We ran r2SCAN+rVV10 on AlMe3 adsorbed on α-cristobalite SiO2(101) with 4.9 Si-H per nm² (adsorbed as the whole molecule, 0.61 per square nanometre) (remark: not checked against measurements; counts from the monomer, though the vapour can be largely dimers) and found that its binding energy to the surface (negative if bound) is -0.58 eV.
We ran RPA+rSE@PBEsol//r2SCAN+rVV10 on ZrCl4 adsorbed on Si(111), with one H on each top Si atom (coverage 0.87 per nm², intact) (remark: not checked against measurements) and found that its binding energy to the surface (negative if bound) is -0.42 eV.
When MoOCl4 adsorbed on hydroxylated α-Al2O3(0001), with 15.3 bridging OH per nm² (coverage 0.73 per nm², intact) is calculated with HSE06-D3//r2SCAN+rVV10 (remark: not checked against measurements; a bond of the surface opens), the binding energy to the surface (negative if bound) is -1.07 eV.
When HNEt2 adsorbed on fluorinated monoclinic HfO2(-111), with 18.3 F per nm² (adsorbed as the whole molecule, 0.76 per square nanometre) is calculated with r2SCAN+rVV10 (remark: not checked against measurements; the surface is metastable, as it has a lower form; a bond of the surface opens), the binding energy to the surface (negative if bound) is -1.38 eV.
We ran r2SCAN+rVV10 on Si2H6 adsorbed on TiN(111), with a full layer of O in the places of the next N (coverage 1.08 per nm², intact) (remark: not checked against measurements; an idealized termination; at best metastable, as a reacted form is lower in r2SCAN+rVV10) and found that its binding energy to the surface (negative if bound) is -0.31 eV.
When HCl adsorbed on fluorinated hexagonal La2O3(0001), with 15.0 F per nm² (adsorbed as the whole molecule, 0.83 per square nanometre) is calculated with ωB97M-V//r2SCAN+rVV10 (remark: not checked against measurements; one of several forms of this termination; the surface is metastable, as it has a lower form; at best metastable, as a reacted form is lower in r2SCAN+rVV10), the binding energy to the surface (negative if bound) is -0.39 eV.
We ran RPA+rSE@PBEsol//r2SCAN+rVV10 on SiH₄ adsorbed at the bare (101̄0) facet of AlN (adsorbed as the whole molecule, 1.08 per square nanometre) (remark: not checked against measurements; at best metastable, as a reacted form is lower in r2SCAN+rVV10) and found that its binding energy to the surface (negative if bound) is -0.52 eV.
When 1,2,4-triazole adsorbed on Ru(0001), with a quarter layer of O in hcp hollows (2×2) (coverage 0.99 per nm², intact) is calculated with rev-vdW-DF2 (remark: not checked against measurements), the binding energy to the surface (negative if bound) is -1.61 eV.
When CH₃OH on Cl/Rh(111) at an Cl precoverage of 7.0 atoms/nm² (lateral cell area: 1.01 nm²) is calculated with r2SCAN+rVV10//rev-vdW-DF2 (remark: the same calculation in rev-vdW-DF2 missed its lab check on clean surfaces; the slab's lower magnetic state isn't used), the ΔE_ads (negative for stable adsorption) is -0.62 eV and the ΔΔE_ads vs. clean surface (positive = weaker binding) is 0.20 eV.
We ran RPBE-D3//r2SCAN+rVV10 on SiMe2(NMe2)2 adsorbed on fluorinated β-Ga2O3(010), with 2.9 terminal F and 8.7 bridging F per nm² (adsorbed as the whole molecule, 0.73 per square nanometre) (remark: not checked against measurements; the surface is metastable, as it has a lower form) and found that its binding energy to the surface (negative if bound) is -1.79 eV.
When NiCp2 adsorbed on Ni/Si-terminated NiSi(111) precovered with 2.6 H per nm² (1.54 nm² cell) is calculated with optB88-vdW//rev-vdW-DF2 (remark: the same calculation in rev-vdW-DF2 missed its lab check on clean surfaces), the ΔE_ads (negative for stable adsorption) is -1.55 eV and the ΔΔE_ads vs. clean surface (positive = weaker binding) is 0.35 eV.
When Ni(acac)2 adsorbed on Ni(111) (acac: acetylacetonate) is calculated with optB88-vdW//rev-vdW-DF2 (remark: the same calculation in rev-vdW-DF2 missed its lab check), the ΔE_ads (negative for stable adsorption) is -2.18 eV and the energy of formation from Ni(s), CH₄(g), H₂O(g) and H₂(g) is 8.60 eV.
When thiophene adsorbed on Co(0001), with a full layer of H in fcc hollows (coverage 1.19 per nm², intact) is calculated with rev-vdW-DF2 (remark: not checked against measurements; at best metastable, as a reacted form is lower in r2SCAN+rVV10), the binding energy to the surface (negative if bound) is -0.43 eV.
We ran r2SCAN+rVV10 on SiH3(NEt2) adsorbed on β-Si3N4(0001) with 6.0 NH2 and 6.0 NH per nm² (adsorbed as the whole molecule, 0.67 per square nanometre) (remark: not checked against measurements) and found that its binding energy to the surface (negative if bound) is -0.53 eV.
We ran ωB97M-V//r2SCAN+rVV10 on AlEt3 adsorbed on 4H-SiC(0001), with one H on each top Si atom (coverage 1.02 per nm², intact) (remark: not checked against measurements; counts from the monomer, though the vapour can be largely dimers) and found that its binding energy to the surface (negative if bound) is -0.72 eV.
When SiHF₃ adsorbed on the (110) facet of tetragonal-phase MoSi₂ terminated by molybdenum and silicon is calculated with RPBE//rev-vdW-DF2 (remark: the same calculation in rev-vdW-DF2 missed its lab check), the ΔE_ads (negative for stable adsorption) is -0.51 eV and the ΔE_f (vs. HF(g), SiH₄(g), H₂(g)) is -4.03 eV.
When pyridine adsorbed on Ge(100)-(2×1), with one Cl on each dimer atom (adsorbed as the whole molecule, 0.78 per square nanometre) is calculated with ωB97M-V//r2SCAN+rVV10 (remark: not checked against measurements; a bond of the surface opens), the binding energy to the surface (negative if bound) is -0.60 eV.
When H₂(ads) on NiAl(110) with Al/Ni termination is calculated with rev-vdW-DF2 (remark: this method missed its lab check), the ΔE_ads (negative for stable adsorption) is -0.04 eV.
When MeNH2 adsorbed on hydroxylated anatase TiO2(001), with 4.7 terminal OH per nm² (adsorbed as the whole molecule, 0.78 per square nanometre) is calculated with RPBE-D3//r2SCAN+rVV10 (remark: not checked against measurements; the real surface's reconstruction is left out; at best metastable, as a reacted form is lower in r2SCAN+rVV10), the binding energy to the surface (negative if bound) is -0.94 eV.
We ran RPBE-D3//r2SCAN+rVV10 on atomic O adsorbed on Si0.5Ge0.5(100), with OH on each dimer's Si and H on its Ge, on alternate sides of the row (adsorbate loading of 0.82 per nm²) (remark: not checked against measurements; one random arrangement of the alloy; a bond of the surface opens) and found that its binding energy to the surface (negative if bound) is -6.26 eV and its adsorption energy relative to ½ O₂ is -3.36 eV.
When H2S adsorbed on GaN(0001), with H on three in four of the top Ga atoms (adsorbed as the whole molecule, 0.95 per square nanometre) is calculated with rev-vdW-DF2//r2SCAN+rVV10 (remark: not checked against measurements; the slab has an unscreened polarization field), the binding energy to the surface (negative if bound) is -1.12 eV.
We ran ωB97M-V//r2SCAN+rVV10 on SiMe2(NMe2)2 adsorbed on diamond(100)-(2×1), with one H on each dimer atom (adsorbed as the whole molecule, 0.99 per square nanometre) (remark: not checked against measurements) and found that its binding energy to the surface (negative if bound) is -0.64 eV.
We ran r2SCAN+rVV10 on tBuNHNH2 adsorbed on bare Cu(111) (adsorbed as the whole molecule, 1.14 per square nanometre) (remark: this method missed its lab check) and found that its binding energy to the surface (negative if bound) is -1.37 eV.
When SiH4 adsorbed on bare GaP(110) (coverage 0.80 per nm², intact) is calculated with r2SCAN+rVV10 (remark: this method missed its lab check), the binding energy to the surface (negative if bound) is -0.39 eV.
We ran r2SCAN+rVV10//rev-vdW-DF2 on SiHCl₃* on CoSi₂(111) (Si-terminated) with 9.0 Cl per nm² pre-adsorbed (lateral cell area: 1.12 nm²) (remark: the same calculation in rev-vdW-DF2 missed its lab check on clean surfaces; the surface itself rearranges; may include a further rebuilding of the surface) and found that its ΔE_ads (negative for stable adsorption) is -0.32 eV and its ΔΔE_ads vs. clean surface (positive = weaker binding) is 0.09 eV.
We ran HSE06-D3//r2SCAN+rVV10 on MgCp2 adsorbed on hydroxylated monoclinic ZrO2(-111), with 4.5 bridging OH per nm² (coverage 0.75 per nm², intact) (remark: not checked against measurements; partly dissociated, with a bond stretched by over 18%; a bond of the surface opens) and found that its binding energy to the surface (negative if bound) is -2.02 eV.
When N2 adsorbed on bare bixbyite Y2O3(111) (coverage 0.52 per nm², intact) is calculated with HSE06-D3//r2SCAN+rVV10, the binding energy to the surface (negative if bound) is -0.30 eV.
When SiF₄ adsorbed at the bare (110) facet of InP (adsorbed as the whole molecule, 0.68 per square nanometre) is calculated with rev-vdW-DF2//r2SCAN+rVV10 (remark: the same calculation in r2SCAN+rVV10 missed its lab check), the binding energy to the surface (negative if bound) is -0.32 eV.
When PtF₅(ads) on Pt(111) is calculated with RPBE//rev-vdW-DF2 (remark: the same calculation in rev-vdW-DF2 missed its lab check), the ΔE_ads (negative for stable adsorption) is -2.23 eV and the formation energy w.r.t. Pt(s) + HF(g) + H₂(g) is 5.37 eV.
We ran ωB97M-V//r2SCAN+rVV10 on AlCl3 adsorbed on bare GaSb(110) (coverage 0.63 per nm², intact) (remark: the same calculation in r2SCAN+rVV10 missed its lab check; counts from the monomer, though the vapour can be largely dimers) and found that its binding energy to the surface (negative if bound) is -1.88 eV.
When SiF₃I on Ni-terminated δ-Ni₂Si(100), indexed with b < a < c is calculated with RPBE//rev-vdW-DF2 (remark: the same calculation in rev-vdW-DF2 missed its lab check), the ΔE_ads (negative for stable adsorption) is -0.10 eV and the E_f (vs. HF(g), SiH₄(g), HI(g), H₂(g)) is -4.08 eV.
When CH₃CH₂CH₃ adsorbed on the N-terminated (101̄1) surface of ε-TaN is calculated with rev-vdW-DF2 (remark: this method missed its lab check), the ΔE_ads (negative for stable adsorption) is -0.69 eV and the formation energy with CH₄(g) and H₂(g) as reference states is 0.65 eV.